Simulation summary

When hexagonal Sn3P4 [P6_3/m] is calculated with PBE, the bulk modulus is 39 GPa. We ran PBE on hexagonal BaLa3Sb3S [P-6m2] and found that its volume is 40.1 Å³ per atom. We ran PBE on tetragonal NiCu4Zn5 [P4/mmm] (+0.8% biaxial strain in the (001) plane) and found that its density of states within about 0.2 eV of the Fermi level is 0.339 states/eV per atom and its mean in-plane stress, positive in tension is 0.712 GPa. When cubic La4CoCd [F-43m] is calculated with PBE, the formation energy is -0.20 eV per atom. When tetragonal Sr2CoTeO6 [I4/m] is calculated with PET-OMat-S (machine-learned potential), the volume is 13.0 Å³ per atom. When rhombohedral Li4TaBiNb2O12 [R3] (+3% uniaxial strain along [0001]) is calculated with rev-vdW-DF2 (remark: doubtful), the hole mass (harmonic mean over directions) is 2.013 m_e. We ran WC on trigonal CoPdCu [P-3m1] (+0.75% biaxial strain in the (0001) plane) and found that its density of states within about 0.2 eV of the Fermi level is 0.942 states/eV per atom, its spin polarisation near the Fermi level is -64.27 % and its largest spin moment on one atom is 1.750 μB. When trigonal Cu2InScO4 [P-3m1] (-0.75% biaxial strain in the (11-20) plane) is calculated with PET-OMat-S (machine-learned potential), the volume is 13.5 Å³ per atom. When hexagonal NbSSe [P-6m2] (-1.5% biaxial strain in the (0001) plane) is calculated with PBE+D3(BJ), the volume is 18.9 Å³ per atom. When a sheet of CaHI is calculated with r2SCAN+D3(BJ)-ATM+SOC, the mean electron effective mass is 0.49 electron masses. We ran PBE on Bi2RuFeO6 [R3] and found that its density of states at the Fermi level is 0.485 states/eV per atom, its spin polarisation near the Fermi level is 70.64 % and its largest spin moment on one atom is 3.421 μB. When MgZnSe2 [P63mc] is calculated with PBEsol (remark: doubtful: it includes the strain energy of another functional's geometry), the formation energy is -0.91 eV per atom.